a-HfO2 (6.7 OH/nm²), reaction [C2H4S2]H* + Hf(NMe2)4 → [C2H4S2]Hf(NMe2)3* + HNMe2 (Hf(NMe2)4 = tetrakis(dimethylamido)hafnium) at a full inhibitor layer of 1,2-ethanedithiol (bound by ethanedithiol + OH* → C2H5S2* + H2O; 3.3 per nm²), lateral cell area 1.19 nm², under 10 Pa of gas | transition-state theory on rev-vdW-DF2//r2SCAN+rVV10 (remark: not checked against measurements; one patch of a glass that a learned potential made; with estimated vibrations) | log10 of net reaction events per site per second at 150 °C, disregarding competing reactions: 1.5 | log10 of net reaction events per site per second at 250 °C, disregarding competing reactions: 0.5 | log10 of net reaction events per site per second at 350 °C, disregarding competing reactions: -0.1